First-principles data

PBEsol gives the (110) surface of tetragonal CNTiZr in P4/mmm (11.2 Å thick layer) a DOS within ~0.2 eV of E_F of 0.357 states/eV per atom.
PBE gives a slab cut parallel to the (010) plane of NbV (approximately 14 Å thick, {110} in cubic notation, with tungsten replacing the outermost vanadium) a DOS within ~0.2 eV of E_F of 1.257 states/eV per atom.
PBEsol predicts that a slab cut parallel to the (0001) plane of Ru (ruthenium) (t ≈ 9 Å, outermost Ru atoms replaced with Pt) has a DOS within ~0.2 eV of E_F of 0.978 states/eV per atom.
PBEsol gives a slab cut parallel to the (010) plane of Al2BeNi3 (approximately 12 Å thick, {110} in cubic notation, with gallium replacing the outermost aluminum) a DOS within ~0.2 eV of E_F of 0.525 states/eV per atom.
PBEsol gives the (001) surface of MoPt2 in Immm (8.3 Å film) a DOS within ~0.2 eV of E_F of 0.870 states/eV per atom.
PBEsol predicts that the (100) surface of VCo3 in I4/mmm (6.9 Å film) (remark: doubtful) has a DOS within ~0.2 eV of E_F of 1.298 states/eV per atom, a spin polarization around the Fermi energy of -39.37 % and a max. atomic spin moment m_s of 1.552 Bohr magnetons.
r²SCAN gives a slab cut parallel to the (100) plane of TiSi (titanium monosilicide) (approximately 11 Å thick) (remark: doubtful) a DOS within ~0.2 eV of E_F of 0.550 states/eV per atom.
PBE predicts that the (0001) surface of trigonal AlBiV in P3112 (12.1 Å thick layer) (remark: doubtful) has a DOS within ~0.2 eV of E_F of 0.702 states/eV per atom, a spin polarization around the Fermi energy of -14.25 % and a max. atomic spin moment m_s of 1.752 Bohr magnetons.
PBE gives a slab cut parallel to the (11-20) plane of Ti (titanium) (t ≈ 9 Å, outermost Ti atoms replaced with Nb) a DOS within ~0.2 eV of E_F of 1.627 states/eV per atom.
PBEsol predicts that the (010) surface of C54 titanium digermanide (10.7 Å thick layer) has a DOS within ~0.2 eV of E_F of 0.522 states/eV per atom.
PBE+rVV10L predicts that a two-dimensional crystal of monoclinic ReSe4W in Cm (2-layer) has a DOS within ~0.2 eV of E_F of 0.399 states/eV per atom.
LDA predicts that the (111) surface of fcc silver (16.8 Å thick layer) has a DOS within ~0.2 eV of E_F of 0.289 states/eV per atom.
LDA gives the (100) surface of tetragonal BaPtSi3 in I4mm (4.4 Å thick layer) (remark: doubtful) a DOS within ~0.2 eV of E_F of 0.556 states/eV per atom.
RPBE predicts that the (10-10) surface of C14 Mn2Sc (8.4 Å thick layer) (remark: doubtful) has a DOS within ~0.2 eV of E_F of 0.911 states/eV per atom.
r²SCAN gives the (001) surface of B20 NiSi in P213 (6.8 Å film) a DOS within ~0.2 eV of E_F of 0.366 states/eV per atom.
PBEsol predicts that orthorhombic CdPb3Rh2 in Fmm2 has a DOS within ~0.2 eV of E_F of 0.538 states/eV per atom.
PBE gives the (001) surface of orthorhombic HfN3Zr2 in Immm (4.8 Å thick layer) a DOS within ~0.2 eV of E_F of 0.606 states/eV per atom.
r²SCAN gives the (10-10) surface of NiAs-type nickel bismuthide in P63/mmc (10.7 Å thick layer) (remark: doubtful: the k-mesh, or the interpolation on it, may be too coarse) a DOS within ~0.2 eV of E_F of 0.662 states/eV per atom.
PBE predicts that the (110) surface of CaF2-type cobalt disilicide (3.8 Å thick layer) has a DOS within ~0.2 eV of E_F of 0.647 states/eV per atom.
PBE gives CuAl6 in C2/m a DOS within ~0.2 eV of E_F of 0.377 states/eV per atom.
AM05 predicts that the (010) surface of TiTaSi4 in Amm2 (5.3 Å film) has a DOS within ~0.2 eV of E_F of 0.622 states/eV per atom.
LDA gives VSnS4 in C2/m a DOS within ~0.2 eV of E_F of 0.513 states/eV per atom, a spin polarization around the Fermi energy of 23.17 % and a max. atomic spin moment m_s of 0.404 Bohr magnetons.
r²SCAN gives the (010) surface of eta2-AlCu in C2/m (4.0 Å thick layer) a DOS within ~0.2 eV of E_F of 0.417 states/eV per atom.
PBE predicts that the (100) surface of orthorhombic CNTi2 in Pmmn (9.0 Å thick layer) has a DOS within ~0.2 eV of E_F of 0.429 states/eV per atom.